According to PBE+D4, InAg₃Se₂ in Pmmm (same cell size and shape as InNa₃Se₂) (remark: doubtful: the k-mesh, or the interpolation on it, may be too coarse) has a density of states within about 0.2 eV of the Fermi level of 0.324 states/eV per atom. At the AM05 level, δ-HfN shows a density of states within about 0.2 eV of the Fermi level of 0.297 states/eV per atom. At the PBE level, elpasolite Rb₂KVF₆ (-3.6% [111] uniaxial strain, lateral dimensions fixed) shows a density of states within about 0.2 eV of the Fermi level of 0.748 states/eV per atom, a spin polarisation near the Fermi level of 100 %, a largest spin moment on one atom of 1.828 μB, an energy relative to the unstrained cell of 4.206 meV/atom and a uniaxial stress, positive in tension of -2.251 GPa. According to revPBE, orthorhombic PtSi in Pnma has a density of states within about 0.2 eV of the Fermi level of 0.233 states/eV per atom.